Simulation summary

1. amorphous GaZnO_x (Ga/Zn = 1/2), H atom (neighbours Zn at 1.59 Å (which has 3 O), Zn at 1.65 Å (3 O); nearest O at 2.64 and 2.68 Å) at an O vacancy holding one H (charge -1; as H on metal; the missing O was bonded to 1 Ga and 3 Zn; nearest metals Ga at 1.7 Å, Zn at 1.9 Å, Zn at 2.1 Å, Zn at 2.3 Å and Ga at 3.5 Å): LAK on r²SCAN geometries (remark: such values missed their lab check, which had only other elements; a learned potential made the glass; metals trap two of the electrons, and in HSE06 such forms are almost never as stable as charge +1) ²H quadrupolar coupling constant (C_Q) 0.074 MHz, quadrupolar asymmetry parameter ηQ 0.46
2. amorphous In-Ga-Zn oxide (In:Ga:Zn = 3:2:1), H atom (neighbours Ga at 1.68 Å (which has 3 O), Ga at 1.79 Å (3 O); nearest O at 2.64 and 2.69 Å) at an O vacancy holding one H (charge +1; as H on metal; the missing O was bonded to 2 In and 2 Ga; nearest metals Ga at 1.8 Å, Ga at 2.1 Å, In at 2.5 Å, In at 2.6 Å and In at 3.6 Å): LAK on r²SCAN geometries (remark: such values missed their lab check, which had only other elements; a learned potential made the glass) ²H quadrupolar coupling constant (C_Q) 0.053 MHz, quadrupolar asymmetry parameter ηQ 0.68
3. amorphous In-Zn oxide (In:Zn = 2:1), H atom (of a hydroxyl; nearest O at 0.988 and 1.77 Å; its O has In at 2.25 Å (which has 6 O), In at 2.26 Å (5 O), In at 2.39 Å (6 O)) at interstitial H (charge -1; as a hydroxyl; nearest metals In at 2.6 Å, In at 2.8 Å, In at 2.8 Å, In at 2.8 Å and In at 3.2 Å): DFT (r2SCAN) (remark: such values missed their lab check, which had only other elements; a learned potential made the glass; it may ionize in a larger cell; metals trap two of the electrons, and in HSE06 such forms are almost never as stable as charge +1; includes a lasting rearrangement of the glass) ²H quadrupolar coupling constant (C_Q) 0.223 MHz, quadrupolar asymmetry parameter ηQ 0.01
4. amorphous InGaO_x (In/Ga = 1/5), H atom (neighbours Ga at 1.54 Å (which has 3 O); nearest O at 2.59 and 2.77 Å) at an O vacancy holding one H (charge -1; as H on metal; the missing O was bonded to 1 In and 2 Ga; nearest metals Ga at 1.7 Å, In at 1.9 Å, Ga at 2.1 Å, Ga at 3.1 Å and Ga at 3.6 Å): LAK on r²SCAN geometries (remark: such values missed their lab check, which had only other elements; a learned potential made the glass; metals trap two of the electrons, and in HSE06 such forms are almost never as stable as charge +1) ²H quadrupolar coupling constant (C_Q) 0.084 MHz, quadrupolar asymmetry parameter ηQ 0.02
5. amorphous Ga-Zn oxide (Ga:Zn = 2:1), H atom (of a hydroxyl; nearest O at 0.973 and 2.12 Å; its O has Ga at 1.93 Å (which has 5 O), Zn at 2.08 Å (5 O), Zn at 2.16 Å (5 O)) at interstitial H (charge +1; as a hydroxyl; nearest metals Zn at 2.4 Å, Ga at 2.4 Å, Ga at 2.5 Å, Zn at 2.6 Å and Ga at 2.7 Å): HSE06 on r²SCAN geometries (remark: such values missed their lab check, which had only other elements; a learned potential made the glass) ²H quadrupolar coupling constant (C_Q) 0.275 MHz, quadrupolar asymmetry parameter ηQ 0.03
6. amorphous indium gallium zinc oxide with an atomic ratio of In:Ga:Zn = 1:1:2, H atom (neighbours In at 1.80 Å (which has 4 O), Zn at 1.97 Å (4 O); nearest O at 2.50 and 2.63 Å) at an O vacancy holding two H (charge 0; as two H on metals; the missing O was bonded to 1 In, 1 Ga and 2 Zn; nearest metals In at 2.1 Å, Zn at 2.1 Å, Zn at 2.1 Å, Ga at 2.5 Å and Zn at 3.4 Å): LAK on r²SCAN geometries (remark: such values missed their lab check, which had only other elements; a learned potential made the glass) ²H quadrupolar coupling constant (C_Q) 0.059 MHz, quadrupolar asymmetry parameter ηQ 0.07
7. amorphous InGaO_x (In/Ga = 2/1), H atom (neighbours Ga at 1.53 Å (which has 3 O), In at 2.38 Å (5 O); nearest O at 2.40 and 2.57 Å) at an O vacancy holding one H (charge -1; as H on metal; the missing O was bonded to 2 In and 2 Ga; nearest metals In at 1.6 Å, In at 2.0 Å, Ga at 2.2 Å, Ga at 3.0 Å and Ga at 3.3 Å): HSE06 on r²SCAN geometries (remark: such values missed their lab check, which had only other elements; a learned potential made the glass; it may ionize in a larger cell; metals trap two of the electrons, and in HSE06 such forms are almost never as stable as charge +1; includes a lasting rearrangement of the glass) ²H quadrupolar coupling constant (C_Q) 0.087 MHz, quadrupolar asymmetry parameter ηQ 0.06